Calculated properties

We ran revPBE on the (100) surface of HfO2 in P42/nmc (5.4 Å film) (remark: doubtful: it includes the strain energy of another functional's geometry) and found that its γ_surf is 1.53 J m-2. We ran PET-MAD-S 1.6 (machine-learned potential) on the (001) facet of TiNbN2 in I41/amd, no. 141 (d_slab = 8.6 Å) and found that its γ_surf is 1.02 J m-2.